Simulation summary

DFT-PBEsol run on α-cristobalite SiO2(101) with 4.9 single silanols per nm², band of the O-C stretch of CH3 bonded to O (one mode per cell) at the reacting site after the step O-H* + SiMe3(OMe) → O-SiMe2(OMe)* + CH4, 1.6 nm² cell (remark: the product may have lower forms) finished: avg. bond length (stretching bonds) = 1.435 angstrom